Computed values

When the (001) surface of WMoSi4 (space group I41/amd) (11.7 Å film) is calculated with GGA-PBE (remark: doubtful: it includes the strain energy of another functional's geometry), the surface energy is 2.46 J/m2.

We ran LDA on the OZn (10-10) surface (5.7 Å slab) (remark: doubtful: it includes the strain energy of another functional's geometry) and found that its surface energy is 0.93 J/m2.

When the PdSi2Ti (010) surface (space group P2_1/m) (5.3 Å slab) is calculated with GGA-PBEsol, the surface energy is 1.58 J/m2.

When the (11-20) surface of InAl2NP2 (space group P3m1) (5.6 Å film) is calculated with MACE-MPA-0+D3(BJ) (machine-learned potential), the surface energy is 0.73 J/m2.

We ran GGA-PBEsol on the BiIn (100) surface (space group P4/nmm) (4.9 Å slab) and found that its surface energy is 0.40 J/m2.

We ran GGA-PBE on a (001) slab of galena (PbS) (space group Fm-3m) (11.8 Å slab) (remark: doubtful: it includes the strain energy of another functional's geometry) and found that its surface energy is 0.15 J/m2.

We ran LDA on the Au2O3 (010) surface (space group Fdd2) (6.4 Å slab) (remark: doubtful: it includes the strain energy of another functional's geometry) and found that its surface energy is 1.60 J/m2.

We ran PET-OMat-S (machine-learned potential) on the Ni (001) surface (10.5 Å slab) and found that its surface energy is 2.44 J/m2. When Ni (Fm-3m) is measured, the mean surface energy is 2.28 J/m².

We ran GGA-PBE on the As2SrZn2 (11-20) surface (space group P-3m1) (6.4 Å slab) and found that its surface energy is 0.56 J/m2.

When the MgS2Se2Zn3 (11-20) surface (space group P3m1) (6.0 Å slab) is calculated with PET-OMAD-S+D3(BJ) (machine-learned potential), the surface energy is 0.68 J/m2.

When a (100) slab of lautite (AsCuS) (16.9 Å slab) is calculated with r2SCAN+SOC (remark: doubtful: it includes the strain energy of another functional's geometry), the surface energy is 0.46 J/m2.

We ran r²SCAN on the (110) surface of MnFePdSi (space group F-43m) (4.1 Å film) (remark: doubtful: it includes the strain energy of another functional's geometry) and found that its surface energy is 1.54 J/m2.